Simulation summary

Within r2SCAN, Cu₄Si (space group I4/m, No. 87) is found to have a net spin moment of 0.00 Bohr magnetons per atom.